DFT results

According to HSEsol, tetragonal CoNi2Pt in P4mm has a net magnetic moment of 1.0 μB per atom. According to r2SCAN, hexagonal Fe6Ge6Zr(10-11) in P6/mmm (thickness t = 7.6 Å) (remark: not the ground state) has a net magnetic moment of 1.2 μB per atom. According to WC, rhombohedral AuCMn2 in R-3m has a net magnetic moment of 1.2 μB per atom. According to TASK, NaLiMnI2Br2 in C2 has a net magnetic moment of 0.7 μB per atom.